Simulation summary

Calculations on a kink in a densely packed, square-faceted step of type A on the (111) facet of aluminium in #225 (unreconstructed vicinal (15 13 23) surface, kink spacing 12.8 Å, terrace width 9.3 Å, averaged over Al atoms with coordination number 7 (cutoff 3.41 Å)) with GGA-PBEsol yield an outward displacement from the bulk site (normal to the vicinal surface) of -0.05 Å and a mean change in its bond lengths from the bulk of -1.2 %. With HSE06//r2SCAN+rVV10, we obtain for initially bare rutile GeO2(110), after adsorbing 3.7 HF per nm² (1.07 nm² cell) (remark: sensitive to the slab's thickness) a highest occupied level of the slab's upper half (relative to vacuum) of -9.05 eV and a lowest unoccupied level of the slab's upper half (relative to vacuum) of -4.62 eV. Calculations on the reaction Ru(Me-amd)2(CO)2* → Ru(CH3NC(CH3)NCH2)(Me-amd)(CO)2* + H* on Ru/Si-terminated CsCl-type RuSi(110) (Me-amd: N,N'-dimethylacetamidinate) with RPBE//rev-vdW-DF2 (remark: the barrier may be too low, as DFT didn't follow the whole path; the reactant is unbound in this method, so this means little) yield an activation barrier from the adsorbed reactant of 1.31 eV. With RPBE + transition-state theory with a kT/h prefactor, we obtain for a Ge3≡Ge• dangling bond near the GeO$_{2}$/Ge(001) interface (0.9 Å into the Ge from interface 1, total charge 0, reaction: Ge-F + H2O → Ge-OH + HF) (remark: one path at one site in one model; HSE06 and r2SCAN have different tops; not checked against measurements) a log10 of the zero-point-corrected forward rate per second (at 125 °C) of 3.0, a log10 of the zero-point-corrected forward rate per second (at 400 °C) of 7.3, a log10 of the zero-point-corrected reverse rate per second (at 125 °C) of 4.1 and a log10 of the zero-point-corrected reverse rate per second (at 400 °C) of 8.0. Calculations on a C atom (in CH3O; bonded to 3 H and O) of reacted MeOH (split into CH3O (on Hf) and H (on O)) on HfO$_{2}$ (amorphous, bare surface) (0.84 nm⁻² coverage) with r2SCAN ΔSCF on r2SCAN+rVV10 geometries (remark: not checked against measurements; one small patch, and a learned potential made the glass; other products may be lower) yield a core-level C 1s binding-energy shift (relative to C bonded to 3 H and O in gaseous MeOH) of -1.44 eV, an initial-state part of the C 1s shift (relative to C bonded to 3 H and O in gaseous MeOH) of 0.14 eV and a final-state (screening) part of the C 1s shift (relative to C bonded to 3 H and O in gaseous MeOH) of -1.58 eV. Calculations on the reaction Mo(CH2CHCHCH2)3* → Mo(CH2CHCHCH2)2(CH2CHCCH2)* + H* on Mo(110) precovered with 9.1 CO per nm² (1.75 nm² cell) with harmonic transition-state theory on optB88-vdW//rev-vdW-DF2 (remark: the same calculation in rev-vdW-DF2 missed its lab check on clean surfaces' barriers; the program warned about an electronic state; includes a transfer of charge that depends on the cell, and is probably overstated; may be too fast, as any rise to the separated fragments isn't counted) yield a log10 of the forward rate constant in s⁻¹ (200 °C) of -1.7, a log10 of the forward rate constant in s⁻¹ (300 °C) of 0.5 and a log10 of the forward rate constant in s⁻¹ (400 °C) of 2.1. With transition-state theory with Eckart tunneling on CCSD(T)//ωB97X-D3(BJ), we obtain for the silyl-transfer reaction ZnCl$_{2}$ + Si$_{2}$Cl$_{6}$ → Zn(SiCl$_{3}$)Cl + SiCl$_{4}$ in the gas phase (remark: not checked against measurements; its basis overbinds saddles with such heavy atoms, so the barrier is probably too low) a log10 of the rate constant in cm³ molecule⁻¹ s⁻¹ (100 °C, high-pressure limit) of -36.6, a log10 of the rate constant in cm³ molecule⁻¹ s⁻¹ (200 °C, high-pressure limit) of -31.8, a log10 of the rate constant in cm³ molecule⁻¹ s⁻¹ (300 °C, high-pressure limit) of -28.7 and a log10 of the rate constant in cm³ molecule⁻¹ s⁻¹ (400 °C, high-pressure limit) of -26.5. Calculations on the post-reaction complex of the abstraction MoI$_{4}$ + SiCl$_{3}$ → MoI$_{3}$ + SiCl$_{3}$I in the gas phase (quartet electronic state) with PBE0-D3(BJ)//ωB97X-D3(BJ) (remark: not checked against measurements) yield an enthalpy at 298 K relative to the separated reactants of -104.5 kJ/mol. Calculations on the reaction Rh(CH$_{2}$CHCH$_{2}$)$_{3}$* + H* → Rh(CH$_{2}$CHCH$_{2}$)$_{2}$* + CH$_{3}$CHCH$_{2}$* on Rh(111) precovered with 5.1 H per nm² (supercell area of 1.57 nm²) with harmonic transition-state theory on RPBE//rev-vdW-DF2 (remark: a lower path, on which other bonds change too, may exist; the path may rise further; only an estimate, as no saddle converged; may be too fast, as any rise to the separated fragments isn't counted) yield a log10 of the forward rate constant in s⁻¹ (200 °C, per site at unit coverages) of 5.6, a log10 of the forward rate constant in s⁻¹ (300 °C, per site at unit coverages) of 6.7 and a log10 of the forward rate constant in s⁻¹ (400 °C, per site at unit coverages) of 7.4. With rev-vdW-DF2//r2SCAN+rVV10, we obtain for the etch step (*Si)2(*SiH)CF + HF(g) → (*Si)2CHF + *SiHF (HF breaking the C-Si dimer bond; C in place of the reacting Si atom) on (2×1) Si(100) with one hydrogen atom chemisorbed on each atom of the surface dimers (cell area 1.18 nm²) (remark: r2SCAN+rVV10 missed its lab check on barriers) an activation barrier (from the adsorbed state) of 1.62 eV. With rev-vdW-DF2, we obtain for a single Cr adatom on θ-TaN(0001), with a full layer of NH in the places of the next N (remark: the same calculation in r2SCAN+rVV10 missed its lab check on barriers; an idealized termination) a hopping diffusion barrier in the easiest direction of 1.285 eV. With HSE06 on r2SCAN geometries, we obtain for a Ga atom (neighbours O at 1.82, 1.88 and 1.89 Å; H at 1.57 Å; nearest metal Zn at 3.15 Å; 1.57 Å from the defect) at interstitial H (charge -1; as H on metal; nearest metals Ga at 1.6 Å, Zn at 2.9 Å, Zn at 3.1 Å, Ga at 3.2 Å and Zn at 3.4 Å) in amorphous oxide of Ga and Zn in the atomic ratio 1:2 (remark: such values missed their lab check; a learned potential made the glass; usually not the lowest form at this charge) a quadrupole coupling C_Q of ⁷¹Ga of -22.2 MHz and a field-gradient asymmetry η of 0.42.